Computed values

Compound	Symmetry	System	Theory	Remark	Result	experiment
Pd5CuIn4	P4/mmm	-	SG4	-	mean density of states in a window of roughly ±0.2 eV centred on E_F 0.381 states/eV per atom	-
chalcopyrite MgSiN₂	-	ε_biax = -1.2% in the (001) plane	LAK	-	electron band mass 0.43 m_e	-
Nb₃WAl₂C₂	P3m1	-	HSE06	without LO-TO splitting	top zone-centre optical mode 674 cm^-1	-
C5H4N2O3Se2	P-1	on the lattice of C5H4N2O3S2	r2SCAN+D3(BJ)	-	electron band mass 2.32 m_e	-
ordered ScTa₀.₅Nb₀.₅O₄	Pnc2	at 4 GPa	r²SCAN	-	unit-cell parameter a 5.001 Å; unit-cell edge length b 4.502 Å; lattice constant c 12.12 Å; crystal density 5.982 g/cm³; mean NN distance 1.959 Å; min. O–1NN distance 1.887 Å	-
V₅W₃Pd₄	I4mm	ordering with I4mm symmetry, 33% of pairs unlike	r²SCAN	-	crystal density 11.74 g/cm³; mean NN distance 2.614 Å; unit-cell parameter a 4.314 Å; lattice constant c 18.73 Å	-
Cd₆TiO₈	Fm3̄m	at 4 GPa	GLLB-SC	doubtful: the differences between the cells may be largely numerical noise or rounding	directional harmonic mean hole mass ⟨1/m_h*⟩⁻¹ 0.985 m_e	-
Cu₃AsSe₄	Pm	-	PET-OMat-S (machine-learned potential)	-	enthalpy of formation -0.10 eV per atom	Cu3AsSe4 (I-42m): formation enthalpy = -157.2 kJ/mol (298 K, EMF)
Ag₃Cu₅	P2/m	ε_biax = -1.5% in the (001) plane	r²SCAN	doubtful: the k-mesh, or the interpolation on it, may be too coarse	mean density of states in a window of roughly ±0.2 eV centred on E_F 0.277 states/eV per atom	-
Ni₃AuSn₂Sb	Cm	ε_biax = +1% in the (001) plane	HSE06	-	mean density of states in a window of roughly ±0.2 eV centred on E_F 0.340 states/eV per atom	-
InSeCl7	P1	-	HSE06+D3	-	maximum distance from In to its first-shell neighbors 2.397 Å	-
Ti₂MnPt₂CuSn₂	P4̄m2	-	MACE-MPA-0 (machine-learned potential)	-	bulk modulus B 131 GPa	-
MoPd₃Rh₅	Imm2	-	HSEsol	-	mean density of states in a window of roughly ±0.2 eV centred on E_F 0.674 states/eV per atom	-
MnCoPd₂Ni₂	P2/m	+1.5% axial strain in the [010] direction	HSE06	-	mean density of states in a window of roughly ±0.2 eV centred on E_F 0.226 states/eV per atom; DOS spin polarization near E_F -15.08 %; maximum atom-resolved spin moment 4.132 μ_B	-
W₂Cr₃N₅	P6̄m2	-	PET-OMat-S (machine-learned potential)	-	enthalpy of formation -0.43 eV per atom	-
ordered SnS₀.₇₅Se₀.₂₅Te	P3m1	-	r2SCAN+rVV10	doubtful	mean density of states in a window of roughly ±0.4 eV centred on E_F 0.505 states/eV per atom	-
GePbC₂	P3m1	-	rev-vdW-DF2	-	enthalpy of formation 1.03 eV per atom	-
Rh₄PtNi	Pm	-	MACE-MPA-0 (machine-learned potential)	-	atomic volume 13.9 Å³ per atom	-
ordered La₂AgIn₀.₅Ga₀.₅	R3̄m	-	HSE06	doubtful: it includes the strain energy of another functional's geometry	enthalpy of formation -0.48 eV per atom	-
Sc₂SiSe	R3̄m	-	optB86b-vdW	doubtful: it includes the strain energy of another functional's geometry	enthalpy of formation -1.23 eV per atom	-
Fe6Pd5Ni	Immm	-	PBEsol	-	atomic volume 12.8 Å³ per atom	-
full-Heusler VFe₂Al	-	under biaxial strain of +1% in the (001) plane, other dimensions fixed	r²SCAN	-	mean NN distance 2.466 Å; min. Fe–1NN distance 2.466 Å; maximum distance from Fe to its first-shell neighbors 2.466 Å	-
Hf2V3Fe	R-3m	-	BEEF-vdW	-	reflectivity at 589 nm 65.74 %; 589 nm refractive index 3.068; Im(ñ) at 589 nm 4.390; 193 nm refractive index 1.162; Im(ñ) at 193 nm 2.255	-
Ba₂MgUO₆	Fm3̄m	under biaxial strain of +3% in the (111) plane, other dimensions fixed	HSE06	-	calculated VBM–CBM gap 3.88 eV	-